{"compound": "PtAl2", "space_group": "Fm-3m", "system": "dissolved Sn, rich limits set by the pure elements or spontaneous vacancies, ignoring other compounds", "method": "r2SCAN", "remark": "this method missed its lab check", "activation energy for Al-vacancy-mediated diffusion at equilibrium under Pt-rich conditions, referenced to the most stable site [eV]": 1.90, "equilibrium E_a for Al-vacancy-assisted diffusion from the ground-state site, Al-rich [eV]": 4.18}